{"formula": "the reaction CH3C(CH)CHC(CH)CH3* → CH3C(C)CHC(CH)CH3* + H* on Ru(10-15)", "xc": "r2SCAN+rVV10//rev-vdW-DF2", "remark": "the same calculation in rev-vdW-DF2 missed its lab check", "activation energy from the adsorbed reactant [eV]": 0.25}
{"formula": "dissociation of adsorbed H2O into adsorbed OH and H on Mo(111)", "xc": "rev-vdW-DF2", "remark": "this method missed its lab check", "activation energy from the adsorbed reactant [eV]": 0.47, "transition-state energy referenced to the vapor-phase reactant [eV]": -0.30}